{"compound": "ScGaAlInN4", "space_group": "Pm", "method": "PET-OMat-S+D3(BJ) (machine-learned potential)", "E_f [eV/atom]": -0.9}
{"compound": "PbSi5Ge6", "space_group": "P3m1", "system": "neutral Ge vacancy (site 2 of 6), 36-atom cell", "method": "PBEsol", "density of states within about 0.4 eV of the Fermi energy [states/eV per atom]": 0.182}
{"compound": "CdZn5S3Se3", "space_group": "R3", "system": "neutral S-site vacancy (VS) (site 1 of 3), cell size N_atoms = 24", "method": "HSE06", "calculated widest gap in the density of states around E_F [eV]": 2.344, "calculated E_gap (HOMO-LUMO) [eV]": 2.344}
{"compound": "Ca4SnP", "space_group": "P4/mmm", "method": "rev-vdW-DF2", "density of states within about 0.4 eV of the Fermi energy [states/eV per atom]": 0.386}
{"compound": "Ni6AuZn5", "space_group": "P2/m", "system": "(001) surface, 6.2 Å film", "method": "BEEF-vdW", "remark": "doubtful: it includes the strain energy of another functional's geometry", "surface energy σ [J/m²]": 1.5}
{"compound": "(11-20) YCuSi surface", "space_group": "P-6m2", "system": "slab thickness = 12.2 Å", "method": "HSE06", "remark": "doubtful: it includes the strain energy of another functional's geometry", "surface energy σ [J/m²]": 1.6}
{"compound": "Ti3Te", "space_group": "Pm-3n", "system": "neutral Te-site vacancy (VTe), cell size N_atoms = 32", "method": "WC", "density of states within about 0.4 eV of the Fermi energy [states/eV per atom]": 1.448}
{"compound": "MgV4O10", "space_group": "Amm2", "system": "vanadium-site W (W_{V}) (9-fold site), 1 out of 12", "method": "r2SCAN", "lattice constant a [Å]": 11.25, "unit-cell parameter b [Å]": 3.639, "c lattice constant [Å]": 10.10, "average nearest-neighbor distance at the doped site [Å]": 1.724, "change in average atomic volume [%]": 2.356}
{"compound": "BaAg2Sn2", "space_group": "Fmmm", "method": "PBEsol", "density of states within about 0.4 eV of the Fermi energy [states/eV per atom]": 0.392}
{"compound": "Cu2InMnSe4", "space_group": "I-42m", "system": "Mn-site Ti (TiMn), 1 out of 4", "method": "r²SCAN+rVV10", "density of states within about 0.4 eV of the Fermi energy [states/eV per atom]": 0.336, "electron spin polarization in an energy window around E_F [%]": 54.83, "cell spin magnetic moment [μB]": 13, "largest single-site spin moment (m_max) [μB]": 4.294}
{"compound": "B2 cobalt monoaluminide", "space_group": "Pm-3m", "system": "Co-site As (AsCo), 1 out of 16", "method": "r2SCAN", "ΔE_sub [eV]": 3.3}
{"compound": "(101) CoAu5 surface", "space_group": "P4/mmm", "system": "slab thickness = 11.1 Å", "method": "HSE06", "remark": "doubtful: the cells may be in different spin or electronic states, so their differences needn't come from the stated change", "net magnetic moment μ [μ_B/atom]": 0.4}